Computed values

formula	symmetry	case	functional	remark	surface energy [J/m2]
Fe1 Se16 W7 (0001) surface	P-6m2	-	r2SCAN	-	0.04
AcI3	Cmcm	(010) surface	r2SCAN+rVV10	-	0.12
Li1 Rh1 Ru1 Sn1 (100) surface	F-43m	-	r2SCAN+rVV10	-	2.07
Ag5 Bi1 Cs12 Cu1 Ta5 Te24 (031) surface	F222	-	r2SCAN+rVV10	-	0.20
In6 O18 Te1 W2 (11-21) surface	P321	-	r2SCAN	-	1.12
Al3 B1 C3 (11-20) surface	P-3c1	-	r2SCAN	-	1.64
Mg5 O7 Zn2 (311) surface	C2/m	-	r2SCAN	-	1.01
HfNbO3N	P21	(11-1) surface	r2SCAN	-	1.42
Ga1 Li2 Ni1 (331) surface	F-43m	NM calculation	PBEsol	-	1.05
Ni1 P2 S6 Zn1 (001) surface	P2_1/c	-	r2SCAN+rVV10	-	0.15
Hg1 S5 Zn4 (211) surface	I-4	-	r2SCAN	may be polar	0.65
Hf4 Os3 Re1 (211) surface	Im-3m	-	r2SCAN	-	3.15
Ca2 N2 Zn1 (110) surface	I4/mmm	-	r2SCAN	-	0.69
Al4GeSiTe2	I-42m	(103) surface	r2SCAN+rVV10	-	0.86
Cl4 Mg1 Na2 (121) surface	Imma	-	r2SCAN+rVV10	-	0.33
Cu4 La1 Sr1 (0001) surface	P6/mmm	-	r2SCAN	-	0.84
Al7 Fe6 (11-20) surface	R-3m	-	r2SCAN	-	1.78
Pt3AgSn4	P-3m1	(10-10) surface	r2SCAN	-	0.89
Heusler Pd2ZrAl (331) surface	-	-	r2SCAN	-	1.67
CdZn2F6	P42/mnm	(201) surface	r2SCAN	-	0.60
Cr2 Nb1 O3 (001) surface	P4/mmm	-	r2SCAN	-	1.07
Li1 Nb2 S4 (0001) surface	R-3m	-	r2SCAN+rVV10	-	0.20
Ag1 Au1 Zn2 (110) surface	Fm-3m	-	r2SCAN	-	0.95
tetragonal Mo5Si3	I4/mcm	(110) surface	r2SCAN	-	2.47
rock-salt CrN (210) surface	Fm-3m	-	r2SCAN+rVV10	-	2.81
In2 N12 Sn5 Zn5 (011) surface	Pc	-	r2SCAN+rVV10	may be polar	1.95
Al2 C2 Cr1 (111) surface	C2	-	r2SCAN	-	1.39
Cl1 F1 H1 O3 Y3 (0001) surface	P-3m1	-	r2SCAN+rVV10	-	0.13
Ag1 Al2 F7 (110) surface	Imma	-	r2SCAN	-	0.67
Al2 Hf2 O7 (110) surface	Fd-3m	-	PBEsol	perhaps lowered by a distortion	1.17
Ba4 Cs2 Cu1 Ge4 Si25 Zn4 (001) surface	I-4	-	r2SCAN	-	0.91
Ba1 Mg2 Pd1 (112) surface	Cmcm	-	r2SCAN	-	0.65